Mg2Rh5AlB2 (space group P4/mbm), Ga substituting for B, 1 in 8 / DFT (PBEsol) / substitution energy: 1.51 eV
Al4CoCu (space group P3m1, No. 156), point defect Ga_Al (next to 9 Al and 3 Cu), 1-in-16 replacement / DFT (PBEsol) / substitution energy: 0.10 eV
Al3Ru2 (space group I4/mmm, No. 139), point defect Au_Ru, 1-in-18 replacement / r2SCAN meta-GGA / substitution energy: 0.72 eV
Sn3Ge3Si (space group Cm), As substituting for Sn (site 5 of 6), 1 in 18 / PET-OMAD-S (machine-learned potential) / substitution energy: 0.30 eV
S8Zr5 (space group R-3m, No. 166), point defect Te_S (4-fold site), 1-in-32 replacement / DFT-LDA (remark: doubtful: it includes the strain energy of another functional's geometry) / substitution energy: 2.20 eV
F4O2Rb2Te (space group I4/m, No. 87), point defect Cs_Rb, 1-in-8 replacement / HSE06 hybrid DFT / substitution energy: -0.02 eV
OSc6Y2 (space group Fm-3m, No. 225), point defect B_O, 1-in-4 replacement / DFT (PBEsol) / substitution energy: 5.41 eV
Pd5Cu3 (space group Cmmm), Ag substituting for Cu (next to 2 Cu and 10 Pd), 1 in 12 / HSE06 hybrid DFT / substitution energy: 0.31 eV
Ti5Si4 (space group P41212), Ga substituting for Si (site 2 of 2), 1 in 16 / DFT (PBEsol) / substitution energy: 0.89 eV
Pb7Se4Te3 (space group Cm, No. 8), point defect Cl_Se (site 2 of 4), 1-in-12 replacement / DFT (PBEsol) (remark: doubtful) / substitution energy: -0.21 eV
Mn2O7Ta2 (space group C2/m, No. 12), point defect Hf_Ta, 1-in-6 replacement / r2SCAN meta-GGA (remark: not the ground state; doubtful) / substitution energy: -0.46 eV
Al2CaNi3 (space group P6/mmm, No. 191), point defect Sr_Ca, 1-in-6 replacement / r2SCAN+rVV10 / substitution energy: 0.52 eV
D022 Al3V, point defect Sc_Al (site 1 of 2), 1-in-27 replacement / PET-OMAD-S (machine-learned potential) / substitution energy: 0.40 eV
tetragonal BaMoO4, point defect Ni_Mo, 1-in-4 replacement / r2SCAN+rVV10 / substitution energy: 10.24 eV
In5S8 (space group I-4m2, No. 119), point defect Ge_In (4-fold site), 1-in-10 replacement / HSE06 hybrid DFT / substitution energy: 0.28 eV
Mo3Ni (space group Pm-3n, No. 223), point defect Co_Ni, 1-in-8 replacement / r2SCAN+rVV10 / substitution energy: 0.41 eV
Al4Co2CuRu (space group C2/m, No. 12), point defect Ir_Co, 1-in-8 replacement / PET-OMat-S (machine-learned potential) / substitution energy: -0.64 eV
Ca2Pt2Sn (space group C2/m, No. 12), point defect As_Sn, 1-in-6 replacement / rev-vdW-DF2 (remark: doubtful: it includes the strain energy of another functional's geometry) / substitution energy: -0.40 eV
Y6ZnGeN8 (space group P-42m), Al substituting for Ge, 1 in 4 / r2SCAN meta-GGA / substitution energy: -1.15 eV
Al3Ga2N2P3 (space group P1, No. 1), point defect Si_Al (site 2 of 3), 1-in-9 replacement / r2SCAN+D3(BJ) (remark: doubtful: it includes the strain energy of another functional's geometry) / substitution energy: 1.43 eV
AgCl6Na2Pb (space group R3, No. 146), point defect S_Cl (site 2 of 2), 1-in-24 replacement / PET-MAD-S 1.6 (machine-learned potential) / substitution energy: 2.03 eV
Hf4AuC2S (space group P-6m2), N substituting for C, 1 in 8 / PET-OMAD-S (machine-learned potential) / substitution energy: -1.58 eV
BeGeNa2Se4 (space group I-4, No. 82), point defect Bi_Ge, 1-in-4 replacement / SevenNet-0 (machine-learned potential) / substitution energy: 0.68 eV
GeNbTi (space group P4/nmm, No. 129), point defect Sc_Ti, 1-in-8 replacement / r2SCAN+rVV10 (remark: doubtful: it includes the strain energy of another functional's geometry) / substitution energy: 0.71 eV